Computed values

| compound | functional | volume per atom [Å^3/atom] |
|---|---|---|
| filled skutterudite LaRu4Sb12 | revPBE | 24.7 |